Simulation summary

Q: What does DFT (r2SCAN) give for an O atom (bonded to 3 Ga; to 2 Ga and 1 Zn without the defect; 2.82 Å from the defect) at an O vacancy holding one H (charge +1; as H on metal; the missing O was bonded to 3 Ga and 1 Zn; nearest metals Ga at 1.7 Å, Ga at 2.1 Å, Ga at 2.3 Å, Zn at 2.8 Å and Ga at 3.5 Å) in amorphous oxide of Ga and Zn in the atomic ratio 5:1 (remark: such values missed their lab check; a learned potential made the glass)?
A: The ¹⁷O quadrupole coupling C_Q (eQV_zz/h) is 4.96 MHz and the quadrupole asymmetry parameter η is 0.67.

Task: estimate the DFT (r2SCAN) result for an O atom (bonded to 1 In, 1 Ga and 1 Zn; 3.09 Å from the defect) at an O vacancy with one H 2.4 Å away (charge -1; as H on metal; the missing O was bonded to 1 Ga and 2 Zn; the metals nearest to the vacant site are Zn at 1.5 Å, Ga at 1.6 Å, Zn at 1.6 Å, Zn at 3.5 Å and Ga at 3.6 Å) in amorphous InGaZnO4 of low density (5.24 g/cm³) (remark: such values missed their lab check; a learned potential made the glass; metals trap two of the electrons, and in HSE06 such forms are almost never as stable as charge +1).
Answer: ¹⁷O quadrupole coupling C_Q (eQV_zz/h) 5.03 MHz and quadrupole asymmetry parameter η 0.22

Task: estimate the HSE06 on r²SCAN geometries result for an O atom (bonded to 3 Ga; 3.05 Å from the defect) at interstitial H (charge -1; as a hydroxyl; nearest metals Ga at 2.4 Å, Ga at 2.4 Å, Ga at 2.5 Å, In at 2.6 Å and Ga at 3.1 Å) in amorphous oxide of In and Ga in the atomic ratio 1:2 (remark: such values missed their lab check; a learned potential made the glass; metals trap two of the electrons, and in HSE06 such forms are almost never as stable as charge +1; includes a lasting rearrangement of the glass).
Answer: ¹⁷O quadrupole coupling C_Q (eQV_zz/h) 6.17 MHz

Task: estimate the HSE06 on r²SCAN geometries result for an O atom (of a hydroxyl; neighbours In at 2.15 Å (which has 6 O), In at 2.36 Å (6 O), In at 2.47 Å (6 O); H at 0.972 Å; 0.97 Å from the defect) at interstitial H (charge -1; as a hydroxyl; nearest metals In at 2.7 Å, In at 2.9 Å, Ga at 3.1 Å, Ga at 3.2 Å and In at 3.2 Å) in amorphous 1:2:1 indium-gallium-zinc oxide (remark: such values missed their lab check; a learned potential made the glass; metals trap two of the electrons, and in HSE06 such forms are almost never as stable as charge +1; includes a lasting rearrangement of the glass).
Answer: ¹⁷O quadrupole coupling C_Q (eQV_zz/h) -6.15 MHz and quadrupole asymmetry parameter η 0.29

Task: estimate the HSE06 on r²SCAN geometries result for an O atom (bonded to 4 Zn; 2.96 Å from the defect) at interstitial H (charge -1; as H on metal; nearest metals Zn at 1.7 Å, Zn at 1.7 Å, Zn at 1.7 Å, Zn at 3.3 Å and Zn at 3.4 Å) in amorphous oxide of In and Zn in the atomic ratio 1:5 (remark: such values missed their lab check; a learned potential made the glass; usually not the lowest form at this charge; the sign means little, as η is near 1).
Answer: ¹⁷O quadrupole coupling C_Q (eQV_zz/h) -1.90 MHz

Q: What does LAK on r²SCAN geometries give for an O atom (bonded to 3 In; 3.86 Å from the defect) at an O vacancy holding two H (charge 0; as two H on metals; the missing O was bonded to 1 In and 2 Ga; nearest metals Ga at 2.0 Å, In at 2.1 Å, Ga at 2.5 Å, In at 3.0 Å and Ga at 3.4 Å) in amorphous 2:3:1 indium-gallium-zinc oxide (remark: such values missed their lab check; a learned potential made the glass)?
A: The ¹⁷O quadrupole coupling C_Q (eQV_zz/h) is 4.50 MHz.

Task: estimate the DFT (r2SCAN) result for an O atom (bonded to 1 Ga and 3 Zn; 3.88 Å from the defect) at interstitial H (charge -1; as H on metal; nearest metals Zn at 1.7 Å, Zn at 1.7 Å, Ga at 2.6 Å, Ga at 3.0 Å and Zn at 3.4 Å) in amorphous oxide of Ga and Zn in the atomic ratio 1:1 (remark: such values missed their lab check; a learned potential made the glass; the structure isn't a minimum in HSE06; usually not the lowest form at this charge).
Answer: ¹⁷O quadrupole coupling C_Q (eQV_zz/h) -3.51 MHz and quadrupole asymmetry parameter η 0.41

Q: What does DFT (r2SCAN) give for an O atom (bonded to 2 In and 1 Ga; 2.23 Å from the defect) at an O vacancy (charge +2; the missing O was bonded to 3 In and 1 Ga; nearest metals In at 2.2 Å, In at 2.3 Å, Ga at 2.4 Å, In at 2.5 Å and In at 3.3 Å) in amorphous In-Ga-Zn oxide (In:Ga:Zn = 2:1:1) (remark: such values missed their lab check; a learned potential made the glass)?
A: The ¹⁷O quadrupole coupling C_Q (eQV_zz/h) is 5.63 MHz and the quadrupole asymmetry parameter η is 0.23.

Q: What does r²SCAN with semicore states give for an O atom (bonded to 2 In and 2 Ga at 1.91 to 2.44 Å) in amorphous oxide of In and Ga in the atomic ratio 1:1 (defect-free quenched configuration #6) (remark: such values missed their lab check; a learned potential made the glass; the sign means little, as η is near 1)?
A: The ¹⁷O quadrupole coupling C_Q (eQV_zz/h) is -2.29 MHz.

Task: estimate the DFT (r2SCAN) result for an O atom (bonded to 1 In and 2 Ga; 1.72 Å from the defect) at interstitial H (charge +1; as a hydroxyl; nearest metals Ga at 2.3 Å, Zn at 2.3 Å, Ga at 2.4 Å, Ga at 2.5 Å and In at 2.8 Å) in amorphous 1:4:1 indium-gallium-zinc oxide (remark: such values missed their lab check; a learned potential made the glass).
Answer: ¹⁷O quadrupole coupling C_Q (eQV_zz/h) 4.83 MHz and quadrupole asymmetry parameter η 0.44

Task: estimate the LAK on r²SCAN geometries result for an O atom (bonded to 2 Ga and 1 Zn; 3.19 Å from the defect) at interstitial H (charge -1; as H on metal; nearest metals Zn at 1.7 Å, Ga at 1.7 Å, Ga at 3.2 Å, Ga at 3.3 Å and Ga at 3.4 Å) in amorphous oxide of Ga and Zn in the atomic ratio 2:1 (remark: such values missed their lab check; a learned potential made the glass; usually not the lowest form at this charge; includes a lasting rearrangement of the glass).
Answer: ¹⁷O quadrupole coupling C_Q (eQV_zz/h) -4.11 MHz

Q: What does HSE06 on r²SCAN geometries give for an O atom (bonded to 1 In, 1 Ga and 1 Zn; 3.52 Å from the defect) at an O vacancy holding one H (charge +1; as H on metal; the missing O was bonded to 2 Ga and 1 Zn; nearest metals Ga at 1.8 Å, Ga at 1.9 Å, Zn at 2.2 Å, Ga at 2.9 Å and Zn at 3.4 Å) in amorphous 1:3:2 indium-gallium-zinc oxide (remark: such values missed their lab check; a learned potential made the glass)?
A: The ¹⁷O quadrupole coupling C_Q (eQV_zz/h) is 4.94 MHz.

Q: What does DFT (r2SCAN) give for an O atom (bonded to 4 In; 3.10 Å from the defect) at an O vacancy (charge +2; the missing O was bonded to 2 In and 2 Zn; nearest metals Zn at 2.0 Å, In at 2.2 Å, Zn at 2.3 Å, In at 2.4 Å and In at 3.6 Å) in amorphous In-Zn oxide (In:Zn = 2:1) (remark: such values missed their lab check; a learned potential made the glass; includes a lasting rearrangement of the glass)?
A: The ¹⁷O quadrupole coupling C_Q (eQV_zz/h) is 3.95 MHz and the quadrupole asymmetry parameter η is 0.56.

Q: What does HSE06 on r²SCAN geometries give for an O atom (bonded to 2 In and 1 Ga; 2.94 Å from the defect) at an O vacancy holding one H (charge -1; as H on metal; the missing O was bonded to 2 In and 2 Ga; nearest metals In at 1.9 Å, Ga at 2.1 Å, In at 2.2 Å, Ga at 2.3 Å and Ga at 3.4 Å) in amorphous oxide of In and Ga in the atomic ratio 2:1 (remark: such values missed their lab check; a learned potential made the glass; it may ionize in a larger cell; metals trap two of the electrons, and in HSE06 such forms are almost never as stable as charge +1; includes a lasting rearrangement of the glass)?
A: The ¹⁷O quadrupole coupling C_Q (eQV_zz/h) is 5.68 MHz.

Q: What does LAK on r²SCAN geometries give for an O atom (bonded to 2 In and 1 Ga; to 1 In and 2 Ga without the defect; 2.45 Å from the defect) at interstitial H (charge -1; as H on metal; nearest metals Ga at 1.5 Å, In at 2.5 Å, Ga at 2.8 Å, Ga at 2.9 Å and Ga at 3.2 Å) in amorphous oxide of In and Ga in the atomic ratio 1:5 (remark: such values missed their lab check; a learned potential made the glass; usually not the lowest form at this charge)?
A: The ¹⁷O quadrupole coupling C_Q (eQV_zz/h) is 5.56 MHz.

Q: What does DFT (r2SCAN) give for an O atom (bonded to 3 In; 2.17 Å from the defect) at interstitial H (charge +1; as a hydroxyl; nearest metals Zn at 2.4 Å, In at 2.7 Å, In at 2.8 Å, In at 3.0 Å and In at 3.5 Å) in amorphous oxide of In and Zn in the atomic ratio 5:1 (remark: such values missed their lab check; a learned potential made the glass)?
A: The ¹⁷O quadrupole coupling C_Q (eQV_zz/h) is 5.02 MHz and the quadrupole asymmetry parameter η is 0.75.